{"compound": "intermetallic Ni3AuInBi", "space_group": "P3m1, #156", "method": "HSE06 hybrid DFT", "density of states within about 0.4 eV of the Fermi level [states/eV per atom]": 0.353}
{"compound": "rhombohedral CuLaO3", "system": "hafnium incorporated on the lanthanum sublattice (Hf_La), 1-in-8 replacement", "method": "optPBE-vdW", "density of states within about 0.4 eV of the Fermi level [states/eV per atom]": 0.298}
{"compound": "La2Pt3InGe4 (lanthanum platinum indium germanide)", "space_group": "P-4m2, #115", "method": "HSE06 hybrid DFT", "density of states within about 0.4 eV of the Fermi level [states/eV per atom]": 0.276}
{"compound": "intermetallic CoPdZn6", "space_group": "P4/mmm, #123", "method": "r²SCAN+rVV10", "density of states within about 0.4 eV of the Fermi level [states/eV per atom]": 0.472}
{"compound": "Sb10Se3", "space_group": "R-3m, #166", "method": "r²SCAN+D3(BJ)", "density of states within about 0.4 eV of the Fermi level [states/eV per atom]": 0.144}
{"compound": "intermetallic W9Sn2Pt16", "space_group": "C2, #5", "system": "far configuration", "method": "rMS-RPBEl", "density of states within about 0.4 eV of the Fermi level [states/eV per atom]": 0.599}
{"compound": "intermetallic Sc3Ru2Cu", "space_group": "P4/mmm, #123", "system": "nickel incorporated on the ruthenium sublattice (Ni_Ru), 12.5% Ni-doped", "method": "HSE06 hybrid DFT", "density of states within about 0.4 eV of the Fermi level [states/eV per atom]": 0.439}
{"compound": "intermetallic ScZn2Ga", "space_group": "P4/mmm, #123", "method": "HSE06 hybrid DFT", "density of states within about 0.4 eV of the Fermi level [states/eV per atom]": 0.440}
{"compound": "intermetallic Zn13Al2", "space_group": "R-3m, #166", "system": "neutral aluminum self-interstitial (Al_i), supercell of 30 atoms", "method": "r²SCAN+D4", "density of states within about 0.4 eV of the Fermi level [states/eV per atom]": 0.221}
{"compound": "Ca2RuIr3Si4 (calcium ruthenium iridium silicide)", "space_group": "P-4m2, #115", "system": "palladium incorporated on the ruthenium sublattice (Pd_Ru), 1-in-4 replacement", "method": "MS0", "density of states within about 0.4 eV of the Fermi level [states/eV per atom]": 0.439}
{"compound": "AlBaP2O8", "space_group": "P-3m1, #164", "system": "neutral vacant oxygen site (Va_O) (4-fold site), supercell of 36 atoms", "method": "DFT (PBEsol)", "density of states within about 0.4 eV of the Fermi level [states/eV per atom]": 0.395}
{"compound": "intermetallic Fe8Pt3Ni", "space_group": "Pmmm, #47", "system": "neutral vacant iron site (Va_Fe) (site 4 of 5), supercell of 48 atoms", "method": "r²SCAN+rVV10", "density of states within about 0.4 eV of the Fermi level [states/eV per atom]": 0.666, "spin polarisation near the Fermi level [%]": -64.69, "net spin moment of the cell [μB]": 101.3, "largest spin moment on one atom [μB]": 3.231}
{"compound": "intermetallic MgY2Sn9", "space_group": "P4/mmm, #123", "system": "hafnium incorporated on the yttrium sublattice (Hf_Y), 1-in-4 replacement", "method": "DFT (PBEsol)", "density of states within about 0.4 eV of the Fermi level [states/eV per atom]": 0.479}
{"compound": "Fe13Co3", "space_group": "P4/mmm", "system": "neutral Co vacancy (site 3 of 3), 32-atom cell", "method": "r²SCAN+rVV10", "density of states within about 0.4 eV of the Fermi level [states/eV per atom]": 0.558, "spin polarisation near the Fermi level [%]": -51.18, "net spin moment of the cell [μB]": 78.58, "largest spin moment on one atom [μB]": 2.945}
{"compound": "CaAgCu4", "space_group": "F-43m", "system": "neutral Cu-on-Ag antisite, 24-atom cell", "method": "r²SCAN+SOC", "density of states within about 0.4 eV of the Fermi level [states/eV per atom]": 0.397}
{"compound": "BaRh3Ge2", "space_group": "P6/mmm", "method": "DFT-LDA", "remark": "doubtful", "density of states within about 0.4 eV of the Fermi level [states/eV per atom]": 0.386}